Computed values

Compound  Space group  Case  Functional  Result
trigonal NbWSi3C5  P3m1, #156  neutral point defect Va_C (site 3 of 5), 40-site supercell  HSE  density of electronic states g(E) within roughly 0.4 eV on either side of the Fermi level 0.258 states/eV per atom
orthorhombic FeCo6Ni2  Immm, #71  -  r²SCAN  average volume per atom 10.9 A^3/atom
tetragonal BaPd2GaSb(100) slab  P4/nmm, #129  thickness t = 6.9 Å  r²SCAN  surface energy γ 0.81 J/m²
tetragonal Ca2Ga2Al5  P4/mmm, #123  -  DFT-LDA  density of electronic states g(E) within roughly 0.4 eV on either side of the Fermi level 0.320 states/eV per atom